{"compound": "AlN", "system": "Zr–S defect pair (Zr_Al–S_N), charge -1, spin 1/2, about C1 symmetry, nucleus: Al with 3 N at 1.85 to 1.87 Å and 1 S at 2.18 Å, 3.76 Å from the atom with the most spin", "method": "PBEsol on HSE06 geometries", "remark": "the ground state is unsure; the isotropic part lacks core polarization", "a_iso(²⁷Al) [MHz]": 36.6, "b(²⁷Al) = (A∥ − A_iso)/2 [MHz]": 2.44}